compound & space group & system & theory & remark & defect formation energy [eV] \\
\hline
K2 Nb1 O6 Ta1 & Fm-3m & neutral tantalum vacancy (V_Ta), 40-atom supercell, elemental reference states & DFT (PBE) & doubtful: it includes the strain energy of another functional's geometry & 17.19 \\